DFT results

* GeSi2O6 (C2), +0.5% biaxial strain in the (001) plane: mBJ electron effective mass 0.64 mₑ
* Zr3Si3N8 (R3), +1% uniaxial strain along [0001]: LAK electron effective mass 1.01 mₑ
* ordered ZnS0.5Se0.5 (R3m), at 3 GPa: DFT (PBE) electron effective mass 0.14 mₑ
* MgHfSi2O7 (C2), +3% uniaxial strain along [010], other dimensions held: DFT (PBE) electron effective mass 0.62 mₑ
* MgCdZnS3 (P3m1), +2.4% biaxial strain in the (0001) plane: DFT (PBE) electron effective mass 0.18 mₑ
* HfZrSnO6 (P3m1): r2SCAN+rVV10 electron effective mass 0.69 mₑ
* Sb6Se2Te7 (C2/m): rSCAN electron effective mass 0.13 mₑ
* delafossite CuTaN2 (R-3m), -0.8% biaxial strain in the (10-10) plane: GLLB-SC (remark: doubtful) electron effective mass 0.48 mₑ
* Sc2AlN3 (Immm), -1.5% biaxial strain in the (001) plane: r2SCAN meta-GGA electron effective mass 0.34 mₑ
* KAgH2O2 (Pma2): DFT-LDA electron effective mass 0.51 mₑ
* ordered Ga0.625Al0.375Se (P3m1), +2% biaxial strain in the (0001) plane, other dimensions held: PBEsol+D3(BJ) electron effective mass 0.13 mₑ
* KNbS3 (R3m): DFT (PBEsol) (remark: doubtful: the gap is so narrow that the bands may be inverted) electron effective mass 0.42 mₑ